Computed values

(110) boundary between ferroelectric domains with polarizations 180° apart in tetragonal BaTiO3, with a and b clamped to SrTiO3 by r2SCAN+rVV10 (remark: not checked against measurements) => calculated band-gap energy (of a single domain, on the supercell's k-mesh) 2.32 eV, calculated band-gap energy (with the walls, on the supercell's k-mesh) 2.31 eV, E_VBM − E_VBM(single domain) 0.00 eV, CBM relative to the single-domain CBM -0.01 eV
Ruddlesden-Popper Sr3Ti2O7 supercell (2 f.u.) in which Hf replaces 1 of the Ti atoms, stress-free C2 structure by r2SCAN+rVV10 (remark: not checked against measurements) => calculated band-gap energy 2.41 eV
polar Pca2₁ HfO2 containing Ca on 3.12% of cation sites together with compensating O-site vacancies on 1.56% of O sites, (001) film, 0% biaxial strain, Hf31CaO63 SQS cell, homogeneous polarization switching with polar and spacer layers interchanged by HSE06 on r2SCAN+rVV10 geometries (remark: the band's highest image may be no saddle) => calculated band-gap energy (at the transition state) 5.70 eV
polar Pca2₁ Hf0.5Zr0.5O2 containing Sr on 6.25% of cation sites together with compensating O-site vacancies on 3.12% of O sites, (111) film, εxx = εyy = 0%, single SQS cell (Hf15Zr15Sr2O62) by HSE06 on r2SCAN+rVV10 geometries (remark: not checked against measurements) => calculated band-gap energy (counting any defect levels) 5.12 eV
neodymium-doped ZrO2, monoclinic P21/c polymorph, 12.5% cation-site substitution, 3.12% of O sites vacant as compensation, stress-free, Zr28Nd4O62 SQS supercell, one configuration by LDA (remark: not checked against measurements; 4f levels left out) => calculated band-gap energy (counting any defect levels) 3.54 eV
Co-doped tetragonal (P42/nmc) HfO2 with Co on 6.25% of cation sites and compensating vacancies on 3.12% of O sites, stress-free, Hf30Co2O62 SQS supercell, one configuration by HSE06 (remark: not checked against measurements; the tetragonal cell is distorted, and is tetragonal only on average) => calculated band-gap energy (counting any defect levels) 4.89 eV
polar orthorhombic (Pca21) ZrO2 with Ga on 6.25% of the cation sites and compensating vacancies on 1.56% of the O sites, (001) film at +2% biaxial strain, one quasi-random Zr30Ga2O63 cell by r²SCAN (remark: not checked against measurements; the polar phase is strongly distorted) => calculated band-gap energy (counting any defect levels) 3.97 eV
P21/c HfO2 with 12.5% of the cations replaced by Lu and 12.5% by Nb, stress-free, Hf24Lu4Nb4O64 SQS supercell, one configuration by HSE06 (remark: not checked against measurements) => calculated band-gap energy (counting any defect levels) 4.41 eV
perovskite-phase SrTiO3 with Hf occupying 1 of the Ti sites in 4 formula units, coherent (001) epilayer on SrVO3 substrate, SG P4 by r2SCAN+rVV10 (remark: not checked against measurements; for one orientation of the dopants) => calculated band-gap energy 2.63 eV
bulk polar (Pca21) Hf0.5Zr0.5O2, ordered alloy, at +2% biaxial strain in its (111) plane by RPBE on r2SCAN+rVV10 geometries (remark: not checked against measurements) => calculated band-gap energy 4.11 eV
Sm-doped tetragonal (P42/nmc) ZrO2 with Sm on 6.25% of cation sites and compensating vacancies on 1.56% of O sites, stress-free, Zr30Sm2O63 SQS supercell, one configuration by r²SCAN (remark: not checked against measurements; 4f levels left out) => calculated band-gap energy (counting any defect levels) 4.52 eV
anatase TiO2 co-doped with 1 Ba on Ti and 2 F on O sites per 16 formula units, most stable of the configurations tested, unstressed P-4m2 structure by DD-PBE0 on r2SCAN+rVV10 geometries (remark: not checked against measurements) => calculated band-gap energy 3.58 eV